First-principles data

Q: What does r2SCAN give for Ba<sub>3</sub>NF<sub>3</sub> in P2<sub>1</sub>/m?
A: The heat of formation is -2.88 eV/atom.

Q: What does r2SCAN give for Ba<sub>2</sub>Sb<sub>2</sub>Te<sub>5</sub>(102) surface in P2<sub>1</sub>?
A: The surface energy per unit area is 0.28 J/m^2.

Task: estimate the HSE06 result for Cd3CoCr8S16 in P63mc.
Answer: theoretical min. direct gap 2.13 eV

Task: estimate the r2SCAN+U result for MoF<sub>3</sub> in R-3c.
Answer: heat of formation -2.79 eV/atom

Q: What does PBEsol give for Be<sub>3</sub>CoO in P-4m2?
A: The shear modulus is 113 GPa and the Young's modulus E is 281 GPa.

Q: What does r2SCAN+rVV10 give for InHg<sub>2</sub>AgTe<sub>4</sub> in I-42m?
A: The atomic volume is 34.1 Å^3/atom.

Q: What does HSE06 give for AlTlSe<sub>2</sub> in C2/c?
A: The theoretical band gap is 2.09 eV.

Q: What does r2SCAN+U give for V<sub>2</sub>Y<sub>5</sub>O<sub>12</sub> in P-1?
A: The spin-spiral energy gain over the lowest collinear state is 0.0 meV per magnetic atom, the angle away from parallel or antiparallel alignment for the spiral's nearest rotating spins is 0.00 deg and the spin-spiral rotation angle per unit length is 0 ° per nm.

Task: estimate the r2SCAN result for IrZrYO<sub>6</sub> in P2<sub>1</sub>/c.
Answer: atomic volume 11.9 Å^3/atom

Q: What does r2SCAN+rVV10 give for WMg<sub>3</sub>P<sub>4</sub> in P-6m2?
A: The crystallographic density D<sub>x</sub> is 4.60 g/cm3, the decomposition energy ΔE<sub>d</sub> (compound minus competing phases) is 239 meV per atom, the crystal binding energy relative to isolated atoms is 3.93 eV/atom and the DOS(E<sub>F</sub>) is 0.29 per eV per atom.

Q: What does r2SCAN give for SnZnSr in P6<sub>3</sub>/mmc?
A: The incompressibility is 43 GPa.

Task: estimate the r2SCAN result for Ga<sub>2</sub>SrSi<sub>2</sub> in Pnma (spin-paired calculation).
Answer: atomic volume 21.8 Å^3/atom

Q: What does r2SCAN give for InFe<sub>2</sub>Zr<sub>2</sub>(001) surface in Cmmm?
A: The surface energy per unit area is 1.78 J/m^2.

Q: What does r2SCAN give for Sr6(O2)7 in C2/m?
A: The atomic volume is 15.8 Å^3/atom.

Q: What does r2SCAN+U give for V<sub>8</sub>DyO<sub>12</sub> in I4<sub>1</sub>/amd?
A: The heat of formation is -2.56 eV/atom.

Task: estimate the r2SCAN+U result for Li5Ni6O9 in P1.
Answer: largest local moment 1.68 Bohr magnetons, μ_0M_s 0.20 T and ferromagnetic stabilization energy relative to the lowest competing magnetic order -20 meV per magnetic atom

Q: What does r2SCAN give for La2SiO4 in Cmcm?
A: The heat of formation is -3.31 eV/atom.

Q: What does r2SCAN give for Ti2Mo3Al5 in R-3m?
A: The total magnetic moment per atom is 0.30 μB/atom.

Q: What does r2SCAN+rVV10 give for InZn<sub>2</sub>Co in Pmmn?
A: The largest local moment is 1.39 Bohr magnetons, the μ_0M_s is 0.00 T, the magnitude of the spin polarisation P at the Fermi energy is 0.00 % and the ferromagnetic stabilization energy relative to the lowest competing magnetic order is -48 meV per magnetic atom.

Q: What does HSE06 give for monoclinic YBO<sub>3</sub>?
A: The theoretical min. direct gap is 7.20 eV.

Q: What does optB86b-vdW give for Bi2Sb2Se3 in R-3m?
A: The heat of formation is -0.27 eV/atom.

Task: estimate the r2SCAN+rVV10 result for WTiO<sub>5</sub> in I4/m.
Answer: total magnetic moment per atom 0.00 μB/atom

Task: estimate the PBEsol+DMFT at 600 K with a fixed double counting, paramagnetic result for Pd<sub>7</sub>La<sub>3</sub>Ge<sub>4</sub> in C2/m.
Answer: PM-state E<sub>gap</sub> (DMFT) 0.0 eV, DMFT quasiparticle mass enhancement m*/m<sub>b</sub> 1.02, Sommerfeld coefficient γ per formula unit from DMFT 18.6 mJ/(mol K²), largest instantaneous local magnetic moment along one axis from DMFT 0.75 Bohr magnetons and largest long-lived local moment along one axis in paramagnetic DMFT 0.03 Bohr magnetons

Task: estimate the HSE06 result for Cd3Cr9TeS15 in P1.
Answer: theoretical min. direct gap 1.35 eV

Task: estimate the r2SCAN result for Bi<sub>4</sub>Sn<sub>2</sub>Cu<sub>2</sub>Sr in P2<sub>1</sub>/m.
Answer: heat of formation -0.12 eV/atom

Q: What does r2SCAN give for BeSiN<sub>2</sub>(10-11) surface in R-3m?
A: The surface energy per unit area is 0.86 J/m^2.

Task: estimate the HSE06 result for TaHf<sub>12</sub>Sr<sub>4</sub>TlO<sub>32</sub> in P-1.
Answer: theoretical band gap 5.22 eV

Q: What does r2SCAN+U give for Fe2MoO6 in P63/m?
A: The theoretical min. direct gap is 2.36 eV.

Task: estimate the r2SCAN result for AlCu in P2<sub>1</sub>3.
Answer: total magnetic moment per atom 0.00 μB/atom

Task: estimate the r2SCAN result for Cs<sub>3</sub>GeTeS<sub>3</sub>(11-2) surface in C2/m.
Answer: surface energy per unit area 0.15 J/m^2

Task: estimate the r2SCAN result for Ir<sub>5</sub>SrGe<sub>3</sub> in P6<sub>3</sub>/m.
Answer: atomic volume 16.4 Å^3/atom

Q: What does r2SCAN give for Cu<sub>3</sub>GeO<sub>5</sub> in P-1?
A: The largest local moment is 0.62 Bohr magnetons, the μ_0M_s is 0.00 T and the ferromagnetic stabilization energy relative to the lowest competing magnetic order is -68 meV per magnetic atom.